## GeCu2O4 (C2/c, #15), -1.2% uniaxial strain along [100]
PBEsol+DMFT results
maximum long-time d-shell magnetic moment in the paramagnetic phase: 0.852 μ_B
max. d-shell μ_inst: 0.938 μ_B

## GaPdZrLi (F-43m, #216)
PBEsol+DMFT results
maximum long-time d-shell magnetic moment in the paramagnetic phase: 0.000 μ_B
max. d-shell μ_inst: 0.837 μ_B

## GaNi2Mn (P4/mmm, #123)
PBEsol+DMFT results
maximum long-time d-shell magnetic moment in the paramagnetic phase: 3.501 μ_B
max. d-shell μ_inst: 3.657 μ_B

## CoWZrSi2 (I-4m2, #119), -1.5% biaxial strain in the (110) plane
PBEsol+DMFT results
maximum long-time d-shell magnetic moment in the paramagnetic phase: 0.557 μ_B
max. d-shell μ_inst: 1.501 μ_B
quasiparticle mass renormalisation: 1.470

## V2CuO6 (P-1, #2), +1% uniaxial strain along [001]
PBEsol+DMFT results
maximum long-time d-shell magnetic moment in the paramagnetic phase: 0.806 μ_B
max. d-shell μ_inst: 0.934 μ_B

## Pt6VTa (Cmmm, #65), +2.4% biaxial strain in the (001) plane
PBEsol+DMFT results
maximum long-time d-shell magnetic moment in the paramagnetic phase: 0.795 μ_B
max. d-shell μ_inst: 2.042 μ_B
quasiparticle mass renormalisation: 1.386

## W7V (P4/mmm, #123)
PBEsol+DMFT results
maximum long-time d-shell magnetic moment in the paramagnetic phase: 0.000 μ_B
max. d-shell μ_inst: 1.780 μ_B
quasiparticle mass renormalisation: 1.040

## YHfPtPd (F-43m)
PBEsol+DMFT results
maximum long-time d-shell magnetic moment in the paramagnetic phase: 0.000 μ_B
max. d-shell μ_inst: 0.768 μ_B
quasiparticle mass renormalisation: 1.004

## ZnPd7 (Fm-3m, #225)
PBEsol+DMFT results
maximum long-time d-shell magnetic moment in the paramagnetic phase: 0.090 μ_B
max. d-shell μ_inst: 0.681 μ_B
quasiparticle mass renormalisation: 1.178

## Nb2CuCS2 (P3m1), -1.5% biaxial strain in the (11-20) plane
PBEsol+DMFT results
maximum long-time d-shell magnetic moment in the paramagnetic phase: 0.071 μ_B
max. d-shell μ_inst: 1.673 μ_B
quasiparticle mass renormalisation: 1.066

## Ti2Hf2CN2 (Imm2, #44)
PBEsol+DMFT results
maximum long-time d-shell magnetic moment in the paramagnetic phase: 0.169 μ_B
max. d-shell μ_inst: 1.545 μ_B
quasiparticle mass renormalisation: 1.123

## ordered W0.5Mo0.5Pd2 (P4/mmm, #123)
PBEsol+DMFT results
maximum long-time d-shell magnetic moment in the paramagnetic phase: 0.155 μ_B
max. d-shell μ_inst: 1.799 μ_B
quasiparticle mass renormalisation: 1.078